First-principles data

Within r2SCAN+rVV10, a ZrSnF₆(010) slab (P2/c) (terminated by Sn over 2 F) is found to have an isotropic part of the surface stress tensor (positive for tension) of 0.7 N/m.

Within r2SCAN meta-GGA, a ScAu₂(110) slab (I4/mmm) (terminated by ScAu₂ over ScAu₂) is found to have an isotropic part of the surface stress tensor (positive for tension) of 1.8 N/m.

a ThTi₂O₆(110) slab (C2/c) (terminated by O over O and ThTiO) was studied in r2SCAN meta-GGA, where its isotropic part of the surface stress tensor (positive for tension) equals 1.2 N/m.

a Ba₆Ga₂O(001) slab (P2₁/c) (terminated by a half-occupied layer of O over 2 Ba) was studied in r2SCAN meta-GGA, where its isotropic part of the surface stress tensor (positive for tension) equals -0.2 N/m.

The (11-22) surface of Zr5Pb3Se (P63/mcm) (ending in Pb over 2 Zr) was studied in r2SCAN meta-GGA, where its isotropic part of the surface stress tensor (positive for tension) equals 1.7 N/m.

Within r2SCAN meta-GGA, a Sr₂V₂O₇(010) slab (C2/m) (terminated by Sr over 2 O) is found to have an isotropic part of the surface stress tensor (positive for tension) of 0.1 N/m.

Within r2SCAN meta-GGA, the (110) surface of ullmannite-type PdSbS (P213) (ending in S over Pd2SbS) is found to have an isotropic part of the surface stress tensor (positive for tension) of 0.7 N/m.

Within r2SCAN meta-GGA, a Sr₃Rh₈B₆(111) slab (Fmmm) (terminated by a half-occupied layer of Sr over Rh) is found to have an isotropic part of the surface stress tensor (positive for tension) of 1.6 N/m.

Within r2SCAN meta-GGA, a CoPt₇(110) slab (Fm3̄m) (terminated by a half-occupied layer of Pt over CoPt₃) is found to have an isotropic part of the surface stress tensor (positive for tension) of 3.0 N/m.

Within r2SCAN meta-GGA, the (001) surface of Ba2SrIn2O6 (I4/mmm) (ending in O over Ba) is found to have an isotropic part of the surface stress tensor (positive for tension) of 1.6 N/m.

a Sc₃ZrSb₄(110) slab (Cmmm) (terminated by a half-occupied layer of Sc over 2 Sb) was studied in r2SCAN+rVV10, where its isotropic part of the surface stress tensor (positive for tension) equals -0.7 N/m.

a Sr₃AlAs₃(001) slab (Cmce) (terminated by Sr over 2 Sr) was studied in r2SCAN+rVV10, where its isotropic part of the surface stress tensor (positive for tension) equals 0.7 N/m.

Within r2SCAN meta-GGA, an YRhGe(001) slab (Pnma) (terminated by Y over Ge) is found to have an isotropic part of the surface stress tensor (positive for tension) of 1.6 N/m.

Within r2SCAN meta-GGA, a rhombohedral Y₂Co₁₇(101̄1) slab (terminated by a half-occupied layer of Co over YCo₂) is found to have an isotropic part of the surface stress tensor (positive for tension) of 1.5 N/m.

a BaBi₂S₄(130) slab (Cmcm) (terminated by BaS over 2 S) was studied in r2SCAN+rVV10, where its isotropic part of the surface stress tensor (positive for tension) equals 0.1 N/m.

Within r2SCAN meta-GGA, a Hf₄TaC₅(0001) slab (R3̄m) (terminated by a half-occupied layer of Ta over C) is found to have an isotropic part of the surface stress tensor (positive for tension) of -2.9 N/m.